crystal, space group, case, theory, remark, work function [eV]
ordered NiSe0.5Te0.5, P4mm, "isolated sheet, thickness 1 layer", DFT (LDA), doubtful, 5.21